| Formula | Symmetry | Case | Theory | Remark | Result | measured |
|---|---|---|---|---|---|---|
| Sc2Ge2O7 | C2/c | in the Al2Ge2O7 lattice | r2SCAN | doubtful | directionally averaged hole effective mass (harmonic mean) 2.352 m_0 | - |
| Na2Ga2SeTe3 | Fmm2 | - | LAK | doubtful: it includes the strain energy of another functional's geometry | formation energy -0.71 eV atom⁻¹ | - |
| CaIn2SiO6 | Cc | ε_biax = -3.6% in the (001) plane, all other strains zero | r2SCAN | doubtful | directionally averaged hole effective mass (harmonic mean) 2.154 m_0 | - |
| Ga5NSb4 | Imm2 | - | r2SCAN | - | volume 24.6 A^3/atom | - |
| MoCu5 | P-62m | - | optB88-vdW | doubtful: it includes the strain energy of another functional's geometry | formation energy 0.23 eV atom⁻¹ | - |
| KIrS2 | P6_3/mmc | - | WC | doubtful: it includes the strain energy of another functional's geometry | formation energy -0.77 eV atom⁻¹ | - |
| KAlSeS | P-1 | P-1 configuration, 43% heteroatomic pairs | r2SCAN | - | electron band mass 0.31 m_0 | - |
| SiCl4 | I-43m | at p = 0.5 GPa | TASK | - | calculated smallest direct gap 7.896 eV | - |
| InGa7Te3Se5 | P3m1 | (0001) in-plane biaxial strain of -3% | r²SCAN50 | - | calculated smallest direct gap 3.277 eV | - |
| Y3SnN | Pm-3m | - | LDA | doubtful | average DOS within approximately ±0.2 eV of the Fermi level 0.548 states/eV per atom | - |
| RbCoF3 | P4/mmm | - | r2SCAN | - | ρ_calc 4.872 g/cc; average distance from each atom to its closest neighbor 2.213 Å; unit cell dimension a 4.080 Å; c 4.124 Å; average of the 12 shortest interatomic distances from the Rb site 2.895 Å | RbCoF3 (perovskite (cubic), Pm-3m): density 4.757 g/cm³ (295 K, X-ray) |
| IrNi4 | Immm | - | PBEsol+DMFT | - | largest persistent d-electron local moment in the paramagnet 0.284 Bohr magnetons; max. instantaneous d moment 1.060 Bohr magnetons; QP mass enhancement 1.808 | - |